1. F diffusion along the coherent interface of Ir(111) with Ru(0001), surface cell ratio 1:1, misorientation 0°, Ru strain ε1 = 0.5%, ε2 = 0.5%: r²SCAN (remark: this method missed its lab check; an idealized interface) energy of substitutional F relative to the lowest-energy F configuration there 0.00 eV, relative energy of the substitutional F–vacancy pair on Ir sites, referenced to the most stable F state there 0.60 eV, interstitial fluorine energy relative to the most stable fluorine state there 1.91 eV
2. fluorine diffusion in bulk face-centered cubic iridium: PBEsol (remark: the same calculation in r2SCAN missed its lab check) energy of substitutional F relative to the lowest-energy F configuration there 0.00 eV, relative energy of the substitutional F–vacancy pair on Ir sites, referenced to the most stable F state there 0.64 eV, interstitial fluorine energy relative to the most stable fluorine state there 2.54 eV